First-principles data

Q: What does MACE-MPA-0 (machine-learned potential) give for IrSi2 in Fm-3m?
A: The mean atomic volume is 15.7 A^3/atom.

Q: What does DFT-PBEsol give for ilmenite-type ZnSnO3?
A: The shear modulus (VRH average) is 46.06 GPa, the polycrystalline Young's modulus (Hill) is 126.3 GPa, the elastic constant C11 is 293.8 GPa, the elastic constant C12 is 150.2 GPa and the elastic constant C13 is 99.96 GPa.

Q: What does DFT-HSE06 give for PbCa2CuSi2O8 in P-3m1, no. 164 (lattice parameters set to BaCa2CuSi2O8 values)?
A: The total magnetic moment per atom is 0.07 Bohr magnetons per atom.

Task: estimate the MEAM (force field) result for Ti2Ni3 in Cmcm, no. 63 (+3% [100] uniaxial strain) (remark: doubtful: it relaxed to a cell whose proportions differ from the given one's by over 8%).
Answer: mean atomic volume 13.1 A^3/atom

Task: estimate the MVS result for Cr2Fe in P-3m1, no. 164.
Answer: near-Fermi-level density of states (DOS, window half-width ≈ 0.2 eV) 0.713 states/eV per atom, Fermi-surface average of vF 3.630 10⁵ m/s, spin polarization near the Fermi level 39.00 % and largest local magnetic moment (spin contribution) 2.577 μB

Q: What does DFT-HSE06 give for TiMnO3 in R3c (at 5 GPa)?
A: The calculated VBM–CBM gap is 3.03 eV.

Task: estimate the DFT-PBEsol result for RuAgF6 in R-3, no. 148 ([0001] axis strained by +2.4%, remaining dimensions unchanged) (remark: doubtful).
Answer: electron effective mass m* 1.54 m0

Q: What does GLLB-SC give for SrMoS4 in I41/amd, no. 141 ((001) plane strained biaxially by +3%)?
A: The calculated VBM–CBM gap is 2.26 eV.

Task: estimate the DFT-PBEsol result for CdHgZn3Se5 in Imm2.
Answer: electron effective mass m* 0.05 m0

Q: What does mBEEF give for cubic perovskite LaGaO3?
A: The enthalpy of formation is -2.90 eV per atom.

Q: What does optB88-vdW give for SiH4 in I-43m (at 1 GPa)?
A: The hole eff. mass (directional harmonic avg.) is 1.035 m0.

Task: estimate the DFT-r2SCAN result for ordered Ge5Sn1.5Si0.5C in Cm, no. 8 ([010] axis strained by +3.6%, remaining dimensions unchanged).
Answer: nearest-neighbor distance averaged over all atoms 2.287 angstrom, d_min(Si–first shell) 2.028 angstrom and distance from Si to its farthest first-shell neighbor 2.028 angstrom